Calculated properties

gas-phase DEA pathway of AlH3(AsH3) with AlH3⁻ as the ionic fragment and AsH3 as the neutral fragment by r2SCAN-D4//ωB97X-D3(BJ) (remark: not checked against measurements) => Eth (thermochemical, 0 K) -0.06 eV